DFT results

| formula | system | method | remark | result |
|---|---|---|---|---|
| W on Ga's site with added H near the interface of amorphous Al2O3 on amorphous InGa3Zn2O8 | 6.3 Å into the amorphous InGa3Zn2O8 from interface 1 | HSE06 | one site in one model; the glass itself may hold the carrier; includes a wider rearrangement of the stack; an unsure charge correction; this method missed its lab check | (+4/+3) charge transition level above the VBM of amorphous InGa3Zn2O8 2.45 eV |
| a Ga vacancy with added 2 H near the interface of amorphous HfO2 on amorphous InGa3Zn2O8 | 3.0 Å into the amorphous InGa3Zn2O8 from interface 1 | TASK | one site in one model; a metastable level in HSE06; the passivant doesn't stay bonded at the defect; includes a wider rearrangement of the stack; an unsure charge correction; the same calculation in HSE06 missed its lab check | (+2/+1) charge transition level above the VBM of amorphous InGa3Zn2O8 1.42 eV; (+1/0) charge transition level above the VBM of amorphous InGa3Zn2O8 1.07 eV |